Simulation summary

Formula & Space group & System & Theory & a-axis lattice thermal conductivity of a single 100 nm grain [W m-1 K-1] & Single-grain lattice thermal conductivity κ_l (b axis, 100 nm grain) [W m-1 K-1] & Intragrain lattice thermal conductivity along c for a grain size of 100 nm [W m-1 K-1] \\
\hline
CrGa2NiO6 & C2/c & at 600 K & r2SCAN+U & 4.0 & 4.6 & 7.0 \\
Ba3As2O & Pbam & at 300 K & r2SCAN+rVV10 & 0.70 & 0.63 & 1.3 \\